DFT results

[DFT-r2SCAN] C15 CaIr2 [Fd-3m]: mean combined spin moment of each Ir atom and the polarization it induces = 0.22 Bohr magnetons
[r2SCAN+U] pyrochlore Hg₂Ni₂SF₆: mean combined spin moment of each Ni atom and the polarization it induces = 2 Bohr magnetons